AgZnHgGaS$_{2}$Se$_{2}$ [Cm, #8]; HSE; ΔE$_{mix}$ vs. Cm AgHg$_{2}$GaS$_{2}$Se$_{2}$ and Cm AgZn$_{2}$GaS$_{2}$Se$_{2}$ 4.689 meV atom⁻¹